Calculations on In<sub>2</sub>Al<sub>4</sub>P<sub>5</sub>Sb [P3m1] (under biaxial strain of +0.5% in the (10-10) plane) with r²SCAN yield a volume of 23.7 Å³ per atom.

With AM05, we obtain for ZnRhF<sub>6</sub> [R-3] a net moment of 0.12 μB per atom.

With GGA-PBEsol, we obtain for Mn<sub>2</sub>FePtNi<sub>8</sub> [Cm] (under biaxial strain of +0.8% in the (100) plane) a longest distance from Pt to its first shell of neighbours of 2.582 Å and a strain normal to the (100) plane of -0.558 %.

Calculations on ZrPdGe [P6<sub>3</sub>mc] with PET-OMAD-S (machine-learned potential) yield a bulk modulus of 139 GPa.

In experiments on ZnGeN2 (Pna21), the band gap is 3.4 eV (vapor-liquid-solid grown, photoluminescence). With r²SCAN, we obtain for orthorhombic ZnGeN2 [Pna21] a calculated band gap of 2.27 eV.

With r²SCAN+D3(BJ), we obtain for C<sub>24</sub>H<sub>16</sub>F<sub>4</sub>I<sub>2</sub>N<sub>2</sub> [P-1] (+2.4% strain along [010], no Poisson relaxation) a hole mass (harmonic mean over directions) of 3.140 m_e.

Calculations on RbH2I [Pmmn] with PET-MAD-S 1.6+D3(BJ) (machine-learned potential) yield a lowest optical phonon at the zone centre (negative if imaginary) of -261.3 cm⁻¹.

With GGA-PBEsol, we obtain for TaCuTe2 [P21/m] an energy of formation of -0.25 eV per atom.

With PET-OMAD-S (machine-learned potential), we obtain for Ti<sub>6</sub>CuRhPt<sub>4</sub> [Pmmm] an energy relative to the I4/mmm order of 3.472 meV/atom.

With BLYP+D3(BJ), we obtain for Cd<sub>5</sub>S<sub>2</sub>SeTe<sub>2</sub> [Cm] a volume of 29.0 Å³ per atom.

Calculations on Au<sub>2</sub>Ge [Fm-3m] (same cell size and shape as Au<sub>2</sub>Si) with AM05 yield a calculated band gap of 0.00 eV.

Calculations on MnCo<sub>7</sub> [Im-3m] with AM05 yield a net moment of 1.88 μB per atom.